formula & space group & system & theory & remark & energy of adsorption per hydrogen atom from 1/2 H$_{2}$, negative when bound, neglecting zero-point vibrations [eV] \\
\hline
ScAl$_{3}$ & Pm$\bar{3}$m, no. 221 & free-standing (100) nanofilm (thickness 0.61 nm), 3 atomic layers thick, Al-terminated top and bottom, top side covered with 6 ordered H adatoms per nm² & PBEsol on rescaled r²SCAN geometries & not checked against measurements & -0.20 \\
Ir & Fm$\bar{3}$m, no. 225 & free-standing (111) nanofilm (thickness 1.78 nm), 8-atomic-layer slab, ordered H adsorption on the top side at a coverage of 7.8 × 10¹⁴ atoms/cm² & r2SCAN meta-GGA & not checked against measurements & -0.53 \\
AlRh & Pm$\bar{3}$m, no. 221 & free-standing (110) nanofilm (thickness 0.63 nm), 3-atomic-layer slab, ordered H adsorption on the top side at a coverage of 8 × 10¹⁴ atoms/cm² & PBEsol on rescaled r²SCAN geometries & not checked against measurements & -0.63 \\
Mo & Im$\bar{3}$m, no. 229 & free-standing (111) nanofilm (thickness 0.73 nm), 8-atomic-layer slab, ordered H adsorption on the top side at a coverage of 5.8 × 10¹⁴ atoms/cm² & PBEsol on rescaled r²SCAN geometries & not checked against measurements & -0.84 \\